{"formula": "cubic magnesium peroxide", "case": "Be_Mg defect, on 1 of 16 sublattice sites", "xc": "optB88-vdW", "remark": "doubtful: it includes the strain energy of another functional's geometry", "substitution energy [eV]": 1.64}
{"formula": "MnHgTe2", "sg": "R-3m, #166", "case": "Al_Hg defect, on 1 of 7 sublattice sites", "xc": "PBEsol", "substitution energy [eV]": 0.62}
{"formula": "Ge3Sb2SeTe5", "sg": "P1, #1", "case": "Bi_Ge defect (site 2 of 3), on 1 of 9 sublattice sites", "xc": "BEEF-vdW", "remark": "doubtful: it includes the strain energy of another functional's geometry", "substitution energy [eV]": -0.07}
{"formula": "chalcopyrite zinc silicon arsenide", "case": "Hg_Zn defect, on 1 of 16 sublattice sites", "xc": "optB86b-vdW", "remark": "doubtful: it includes the strain energy of another functional's geometry", "substitution energy [eV]": 0.96}
{"formula": "chalcopyrite zinc tin phosphide", "case": "Br_P defect, on 1 of 16 sublattice sites", "xc": "r2SCAN+rVV10", "remark": "doubtful: it includes the strain energy of another functional's geometry", "substitution energy [eV]": 1.19}
{"formula": "TiSi2", "sg": "P3212", "case": "Sn substituting for Si, 1 in 18", "xc": "SevenNet-l3i5 (machine-learned potential)", "substitution energy [eV]": 1.09}
{"formula": "Mg2Pd3Sn3", "sg": "P6_3/mcm, #193", "case": "Li_Mg defect, on 1 of 8 sublattice sites", "xc": "PBEsol", "substitution energy [eV]": -0.22}
{"formula": "Sc3ZrN4", "sg": "Cmmm, #65", "case": "O_N defect (next to 4 Sc and 2 Zr), on 1 of 16 sublattice sites", "xc": "r²SCAN", "substitution energy [eV]": -2.09}
{"formula": "LaCoGe3", "sg": "I4mm", "case": "In substituting for Ge (5-fold site), 1 in 15", "xc": "MACE-MPA-0 (machine-learned potential)", "substitution energy [eV]": 0.85}
{"formula": "Hf2MoRu", "sg": "P4/mmm, #123", "case": "Au_Ru defect, on 1 of 8 sublattice sites", "xc": "r²SCAN", "substitution energy [eV]": 0.42}
{"formula": "orthorhombic Cu2GeSe3", "sg": "Imm2", "case": "P substituting for Cu, 1 in 10", "xc": "r²SCAN", "substitution energy [eV]": 2.66}
{"formula": "Mg4IrPtSn2", "sg": "P-6m2, #187", "case": "Ni_Ir defect, on 1 of 4 sublattice sites", "xc": "HSE06", "remark": "doubtful: it includes the strain energy of another functional's geometry", "substitution energy [eV]": 1.14}
{"formula": "Ti3Co5", "sg": "Cmmm, #65", "case": "Mo_Ti defect (8-fold site), on 1 of 12 sublattice sites", "xc": "PET-OMat-S (machine-learned potential)", "substitution energy [eV]": 1.30}
{"formula": "ordered Hf0.5Zr0.25Ti0.25N", "sg": "P3m1, #156", "case": "C_N defect (next to 6 Hf), on 1 of 16 sublattice sites", "xc": "r²SCAN", "substitution energy [eV]": 1.89}
{"formula": "alpha-dicobalt silicide", "case": "Ge_Co defect (site 1 of 2), on 1 of 16 sublattice sites", "xc": "PBEsol", "substitution energy [eV]": 1.04}
{"formula": "Zr3Ni", "sg": "Cmcm", "case": "Cu substituting for Ni, 1 in 6", "xc": "SevenNet-0 (machine-learned potential)", "substitution energy [eV]": 0.64}
{"formula": "Ba2MgZn3Si4", "sg": "P-4m2", "case": "In substituting for Zn (4-fold site), 1 in 12", "xc": "HSE06", "substitution energy [eV]": -0.26}
{"formula": "NbCrN", "sg": "P4/nmm", "case": "W substituting for Nb, 1 in 8", "xc": "PET-OMat-S (machine-learned potential)", "substitution energy [eV]": 1.44}
{"formula": "SrFe2OSe2", "sg": "Pmmn", "case": "P substituting for Se, 1 in 8", "xc": "HSE06", "remark": "not the ground state", "substitution energy [eV]": 1.68}
{"formula": "Mg4YCu", "sg": "Cmmm", "case": "Cd substituting for Mg (site 2 of 6), 1 in 32", "xc": "HSE06", "substitution energy [eV]": -0.32}
{"formula": "Ti2NbAl9", "sg": "C2/m, #12", "case": "Ge_Al defect (site 2 of 5), on 1 of 27 sublattice sites", "xc": "rev-vdW-DF2", "remark": "doubtful: it includes the strain energy of another functional's geometry", "substitution energy [eV]": 0.14}
{"formula": "tristrontium silicate", "sg": "P4/ncc, #130", "case": "Ge_O defect (4-fold site), on 1 of 20 sublattice sites", "xc": "r²SCAN", "substitution energy [eV]": 8.53}
{"formula": "Sc9ZrAl2", "sg": "P4/mmm", "case": "Ga substituting for Al, 1 in 4", "xc": "r2SCAN+SOC", "remark": "doubtful: it includes the strain energy of another functional's geometry", "substitution energy [eV]": -0.28}
{"formula": "Pd2AuCu3", "sg": "P4/mmm, #123", "case": "Zn_Pd defect, on 1 of 8 sublattice sites", "xc": "SevenNet-l3i5 (machine-learned potential)", "substitution energy [eV]": -0.29}
{"formula": "W3MoS4Se2Te2", "sg": "P3m1", "case": "P substituting for S (site 4 of 4), 1 in 16", "xc": "r2SCAN+D3(BJ)-ATM", "remark": "doubtful: it includes the strain energy of another functional's geometry", "substitution energy [eV]": 1.47}
{"formula": "ordered Mg0.2Zn0.8Sc", "sg": "P4/mmm, #123", "case": "Ti_Sc defect (site 3 of 3), on 1 of 20 sublattice sites", "xc": "SevenNet-l3i5 (machine-learned potential)", "substitution energy [eV]": 0.56}
{"formula": "ordered Cs0.5Rb1.5KAs", "sg": "P3m1, #156", "case": "Sn_As defect (next to 1 Cs, 3 K and 7 Rb), on 1 of 8 sublattice sites", "xc": "TM", "remark": "doubtful: it includes the strain energy of another functional's geometry", "substitution energy [eV]": 1.40}
{"formula": "Sn3Si3CGe5", "sg": "Cm, #8", "case": "As_Ge defect (site 1 of 5), on 1 of 15 sublattice sites", "xc": "PBEsol", "substitution energy [eV]": 0.09}
{"formula": "Rb2Cu2TiTe4", "sg": "C222, #21", "case": "Mn_Cu defect (site 2 of 2), on 1 of 8 sublattice sites", "xc": "MACE-MPA-0 (machine-learned potential)", "substitution energy [eV]": 0.17}
{"formula": "rhombohedral potassium niobium oxide", "case": "H_O defect, on 1 of 21 sublattice sites", "xc": "MACE-MPA-0 (machine-learned potential)", "substitution energy [eV]": 3.73}
{"formula": "GdIrIn", "sg": "P31m, #157", "case": "Mn_Ir defect (next to 6 Gd and 3 In), on 1 of 9 sublattice sites", "xc": "PBEsol", "substitution energy [eV]": 2.18}
{"formula": "zinc-blende CdS", "sg": "F-43m", "case": "Lu substituting for Cd, 1 in 16", "xc": "PBEsol", "remark": "doubtful", "substitution energy [eV]": -1.79}